DFT results

HSE06+D3(BJ) gives Hf3SSe3Te2 (P3m1) (remark: doubtful: it includes the strain energy of another functional's geometry) a ΔE_f of -1.4 eV per atom. optPBE-vdW predicts that Ba2InTe4 (P21/m) (remark: doubtful: it includes the strain energy of another functional's geometry) has a ΔE_f of -1.2 eV per atom. vdW-DF3-opt1 predicts that MgCu3S3Te (P3m1) (remark: doubtful: it includes the strain energy of another functional's geometry) has a ΔE_f of -0.5 eV per atom. LDA gives PbGe2SeTe2 (Immm) (remark: doubtful: it includes the strain energy of another functional's geometry) a ΔE_f of -0.2 eV per atom. rVV10 predicts that UCu2Si2 (I4/mmm) (remark: doubtful: it includes the strain energy of another functional's geometry) has a ΔE_f of -0.3 eV per atom. rVV10 gives C8H7NSe2 (P21) a ΔE_f of 0.0 eV per atom. HSE06 gives MnRhGa (Pnma) (remark: not the ground state; doubtful: it includes the strain energy of another functional's geometry) a ΔE_f of -0.6 eV per atom. rVV10 predicts that C14H12N2Se4 (P-1) has a ΔE_f of 0.0 eV per atom. MACE-MPA-0 (machine-learned potential) gives LaLuGeN2O2 (P3m1) a ΔE_f of -1.9 eV per atom. r²SCAN predicts that BaPt3B (P4mm) has a ΔE_f of -0.5 eV per atom. mBEEF predicts that VRuCoCd (P4mm) has a ΔE_f of 0.0 eV per atom. MACE-MPA-0 (machine-learned potential) predicts that ScGaO3 (R-3) has a ΔE_f of -2.7 eV per atom. PBEsol predicts that YLu2NbO7 (Cmcm) has a ΔE_f of -3.4 eV per atom. vdW-DF-cx gives ZrTiSi (Pnma) (remark: doubtful: it includes the strain energy of another functional's geometry) a ΔE_f of -0.8 eV per atom. HSE06 predicts that Zr2MoGe6 (C222) has a ΔE_f of -0.4 eV per atom. RPA@PBEsol predicts that ZrRuCoAl (F-43m) (remark: doubtful: it includes the strain energy of another functional's geometry) has a ΔE_f of -0.6 eV per atom.